Calculated properties

According to DFT-r2SCAN, Zr$_{3}$CSbN [No. 164] has a plasma energy ħω_p of 4.26 eV, a Fermi velocity v$_{F}$ (rms) of 4.62 ×10⁵ m/s, an interconnect figure of merit ρλ of 13.8 ×10⁻¹⁶ Ω m², a smallest intraband plasma frequency of 3.75 eV, a maximum Drude plasma frequency of 4.49 eV and a best-axis ρλ of 12.6 ×10⁻¹⁶ Ω m².

At the DFT-r2SCAN level, Ni$_{3}$PtN [No. 221] shows a plasma energy ħω_p of 4.78 eV, a Fermi velocity v$_{F}$ (rms) of 3.01 ×10⁵ m/s, an interconnect figure of merit ρλ of 7.66 ×10⁻¹⁶ Ω m² and a spin polarization of the current of 26 %.

According to DFT-r2SCAN, Ca$_{2}$CoGe$_{2}$ [No. 12] has a plasma energy ħω_p of 1.44 eV, a Fermi velocity v$_{F}$ (rms) of 2.23 ×10⁵ m/s, an interconnect figure of merit ρλ of 57.9 ×10⁻¹⁶ Ω m², a smallest intraband plasma frequency of 1.02 eV, a maximum Drude plasma frequency of 1.68 eV and a best-axis ρλ of 44.3 ×10⁻¹⁶ Ω m².

At the DFT-r2SCAN level, Y$_{3}$Ag$_{2}$In$_{4}$ [No. 12] shows a plasma energy ħω_p of 3.14 eV, a Fermi velocity v$_{F}$ (rms) of 4.24 ×10⁵ m/s, an interconnect figure of merit ρλ of 23.0 ×10⁻¹⁶ Ω m², a smallest intraband plasma frequency of 2.76 eV, a maximum Drude plasma frequency of 3.46 eV and a best-axis ρλ of 19.0 ×10⁻¹⁶ Ω m².

According to DFT-r2SCAN, La$_{2}$Rh$_{3}$PdSn$_{4}$ [No. 115] has a plasma energy ħω_p of 3.96 eV, a Fermi velocity v$_{F}$ (rms) of 4.51 ×10⁵ m/s, an interconnect figure of merit ρλ of 14.9 ×10⁻¹⁶ Ω m², a smallest intraband plasma frequency of 2.44 eV, a maximum Drude plasma frequency of 4.53 eV and a best-axis ρλ of 11.3 ×10⁻¹⁶ Ω m².

At the DFT-r2SCAN level, Ba$_{2}$Pd$_{6}$SnSb [No. 12] shows a plasma energy ħω_p of 2.66 eV, a Fermi velocity v$_{F}$ (rms) of 3.97 ×10⁵ m/s, an interconnect figure of merit ρλ of 29.8 ×10⁻¹⁶ Ω m², a smallest intraband plasma frequency of 2.09 eV, a maximum Drude plasma frequency of 2.95 eV and a best-axis ρλ of 24.4 ×10⁻¹⁶ Ω m².

According to DFT-r2SCAN, CrGa$_{2}$ [No. 123] has a plasma energy ħω_p of 3.25 eV, a Fermi velocity v$_{F}$ (rms) of 3.73 ×10⁵ m/s, an interconnect figure of merit ρλ of 18.9 ×10⁻¹⁶ Ω m², a smallest intraband plasma frequency of 2.71 eV, a maximum Drude plasma frequency of 3.49 eV and a best-axis ρλ of 17.3 ×10⁻¹⁶ Ω m².

At the DFT-r2SCAN level, Ti6ZnIn [P4/mmm] shows a plasma energy ħω_p of 2.47 eV, a Fermi velocity v$_{F}$ (rms) of 2.16 ×10⁵ m/s, an interconnect figure of merit ρλ of 18.6 ×10⁻¹⁶ Ω m², a smallest intraband plasma frequency of 2.41 eV, a maximum Drude plasma frequency of 2.58 eV and a best-axis ρλ of 16.4 ×10⁻¹⁶ Ω m².

At the DFT-r2SCAN level, Ca$_{2}$Rh$_{4}$SnGe$_{3}$ [No. 115] shows a plasma energy ħω_p of 3.66 eV, a Fermi velocity v$_{F}$ (rms) of 4.68 ×10⁵ m/s, an interconnect figure of merit ρλ of 18.4 ×10⁻¹⁶ Ω m², a smallest intraband plasma frequency of 2.36 eV, a maximum Drude plasma frequency of 4.16 eV and a best-axis ρλ of 14.1 ×10⁻¹⁶ Ω m².

At the DFT-r2SCAN level, Ba$_{2}$CuSi [No. 38] shows a plasma energy ħω_p of 3.06 eV, a Fermi velocity v$_{F}$ (rms) of 4.11 ×10⁵ m/s, an interconnect figure of merit ρλ of 21.9 ×10⁻¹⁶ Ω m², a smallest intraband plasma frequency of 1.75 eV, a maximum Drude plasma frequency of 4.68 eV and a best-axis ρλ of 9.55 ×10⁻¹⁶ Ω m².

According to DFT-r2SCAN, TaRhGa$_{2}$ [No. 123] has a plasma energy ħω_p of 4.99 eV, a Fermi velocity v$_{F}$ (rms) of 6.54 ×10⁵ m/s, an interconnect figure of merit ρλ of 14.1 ×10⁻¹⁶ Ω m², a smallest intraband plasma frequency of 4.98 eV, a maximum Drude plasma frequency of 5.00 eV and a best-axis ρλ of 14.0 ×10⁻¹⁶ Ω m².

According to DFT-r2SCAN, Zr$_{3}$Bi [No. 11] has a plasma energy ħω_p of 2.66 eV, a Fermi velocity v$_{F}$ (rms) of 2.83 ×10⁵ m/s, an interconnect figure of merit ρλ of 20.9 ×10⁻¹⁶ Ω m², a smallest intraband plasma frequency of 1.96 eV, a maximum Drude plasma frequency of 2.97 eV and a best-axis ρλ of 16.8 ×10⁻¹⁶ Ω m².